Simulation summary

Compound  Space group  Method  Remark  Highest-frequency Γ mode without LO–TO splitting [1/cm]
CsNaHgTe2  I-4m2, #119  WC  without LO-TO splitting  205
Ba2GaSnAs  P21/m  PET-MAD-S 1.6 (machine-learned potential)  without LO-TO splitting  250